r2SCAN gives Ta on Hf's site in HfO2 (space group Pca21) (net spin 0 μB at charge -3 and 1 μB at charge -4) (remark: this method missed its lab check) a (−3/−4) CTL above the VBM of 4.70 eV and a (−3/−4) CTL below the CBM of 0.23 eV. DD-r2SCAN gives a Co-on-Si substitution (Co(Si)) in 4H-silicon carbide (space group P6_3mc) (at the h site of Si, total magnetic moment 1 μ_B for q = 0 and 2 μ_B for q = -1, metastable configuration for q = -1) a (0/−1) CTL above the VBM of 1.42 eV and a (0/−1) CTL below the CBM of 2.08 eV.